Simulation summary

Formula & System & Method & Remark & Vertical rise of the escaping fragment at 171.31 fs [angstrom] & Vertical rise of the escaping fragment at 219.21 fs [angstrom] & Vertical rise of the escaping fragment at 284.89 fs [angstrom] \\
\hline
fluorinated monoclinic HfO₂(001) with 7.6 bridging F per nm² & recoil ejection of HfF2 from the surface, outward-normal kick to the whole HfF₂ group incl. shared ligands, 4 Hf-O and 2 F-Hf bonds to the surface, Hf 1.13 Å below the highest atom, 1.06 nm² cell, 0 K, one trajectory, 15.49 eV recoil, departing fragment = kicked atoms plus ligands that stayed on them, minus any that broke away & r2SCAN molecular dynamics & may be off, as the trajectory didn't conserve energy well & 3.53 & 4.01 & 4.51 \\